| compound | space group | system | theory | result |
|---|---|---|---|---|
| Fe3Pt2Pd | P4/mmm, tetragonal | spins 120° spiral | PBEsol | DOS within ~0.4 eV of EF 1.380 states/eV per atom; highest spin moment of any atom 2.783 μB; total energy with respect to the ferromagnetically initialised state 186.6 meV per Fe atom |
| GaSb | Pa-3, cubic | - | PBEsol+D3(BJ) | DOS within ~0.4 eV of EF 0.186 states/eV per atom |
| Zr4V4SiGe3 | Pm, monoclinic | - | HSE06 | DOS within ~0.4 eV of EF 0.435 states/eV per atom |
| Ca3Zn2Ga | P-3m1, trigonal | -0.5% biaxial strain in the (10-10) plane | PBEsol | DOS within ~0.4 eV of EF 0.566 states/eV per atom; strain energy 0.416 meV per atom; avg. in-plane stress (+ = tension) -0.410 GPa |